Simulation summary

MACE-MPA-0 (machine-learned potential) gives an ultrathin sheet of MoReS<sub>4</sub> (biaxial in-plane strain ε = -0.75%) an energy relative to the unstrained structure of 2.168 meV atom⁻¹ and a mean normal membrane stress (tension positive) of -1.555 N/m.

PBE predicts that InBAs<sub>2</sub> (space group P3m1, No. 156) has a V/N of 21 Å³ per atom.

PET-OMAD-S (machine-learned potential) gives YSc<sub>2</sub>In<sub>3</sub>N<sub>6</sub> (space group C2/m, No. 12) (+0.8% axial strain in the [010] direction) a V/N of 12 Å³ per atom.

PW91 predicts that an ultrathin sheet of ordered Mg<sub>0.5</sub>Hg<sub>0.5</sub>Cl<sub>2</sub> (remark: doubtful: it includes the strain energy of another functional's geometry) has a ΔH<sub>f</sub> of -1.3 eV/atom.

PBE gives ordered Ge<sub>0.75</sub>Sn<sub>0.25</sub> (space group P-4m2, No. 115) (+1.2% axial strain in the [110] direction) a ⟨ε<sub>⊥</sub>⟩ of -0.334 %.

r²SCAN gives Ta5Nb (space group P2/m) a total DOS at the Fermi energy of 1.181 states/eV per atom.

PBEsol predicts that an ultrathin sheet of ordered W<sub>0.5</sub>Mo<sub>0.5</sub>Te<sub>2</sub> (biaxial in-plane strain ε = -1%) has a work function Φ of 4.4 eV.

PBE gives SnZnO2 (space group R3m) an elastic constant C<sub>11</sub> of 97.91 GPa, an elastic constant C<sub>12</sub> of 85.62 GPa, an elastic constant C<sub>13</sub> of 40.48 GPa, an elastic constant C<sub>33</sub> of 116.9 GPa and an elastic constant C<sub>44</sub> of -28.50 GPa.

rev-vdW-DF2 predicts that an ultrathin sheet of GeSb<sub>2</sub>Se<sub>2</sub>Te<sub>2</sub> has a cell length a of 4.125 Å, an average distance from each atom to its closest neighbor of 2.868 Å and an out-of-plane distance between the outermost atoms of 10.75 Å.

PBEsol gives MgSiSb<sub>2</sub> (space group Pna2<sub>1</sub>, No. 33) a D<sub>calc</sub> of 4.083 g cm⁻³, an average distance from each atom to its closest neighbor of 2.629 Å, a cell length a of 7.471 Å, a lattice parameter b of 8.957 Å, a lattice constant c of 7.193 Å and a Sb-site bond length averaged over the 2 nearest neighbours of 2.585 Å.

GW (G0W0 from PBE) gives SrCu<sub>2</sub>S<sub>2</sub> (space group I4/mmm, No. 139) a calculated direct band gap of 1.698 eV.

GW (G0W0 from PBE) gives ordered GaSe<sub>0.5</sub>S<sub>0.5</sub> (space group P-6m2, No. 187) a calculated direct band gap of 2.101 eV.

MACE-MPA-0 (machine-learned potential) gives ordered ScIn<sub>0.5</sub>Al<sub>0.5</sub>O<sub>3</sub> (space group R3, No. 146) a V/N of 11 Å³ per atom.

SevenNet-l3i5 (machine-learned potential) predicts that ZnIr₂B₂ (space group I4/mmm) (remark: doubtful: it relaxed to a cell whose proportions differ from the given one's by over 8%) has a ΔH<sub>f</sub> of -0.3 eV/atom.

PBEsol+SOC predicts that wurtzite zinc selenide (+2% biaxial strain parallel to (0001), zero out-of-plane strain) has a calculated band gap E<sub>g</sub> of 0.8 eV. In experiments on unstrained ZnSe (wurtzite, P63mc), the band gap is 2.8 eV (0 K, direct).

PBEsol gives BaK<sub>2</sub>S<sub>2</sub> (space group P-3m1, No. 164) a ΔH<sub>f</sub> of -1.5 eV/atom.